First-principles data

When YRh2GaBC in Fmm2 is calculated with OFR2 (remark: doubtful: the cell and its end members may not have kept one structure), the ΔE_mix vs. I4/mmm YRh2B2C and I4/mmm YRh2Ga2C is -5.371 meV atom⁻¹.
We ran PET-MAD-S 1.6 (machine-learned potential) on BC2Ga3Rh4Y2 in Amm2 (remark: doubtful: the cell and its end members may not have kept one structure) and found that its ΔE_mix vs. I4/mmm YRh2B2C and I4/mmm YRh2Ga2C is 45.19 meV atom⁻¹.